## KLiF2 (R-3m)
SevenNet-0 (machine-learned potential) results
volume per atom: 21.9 Å3/atom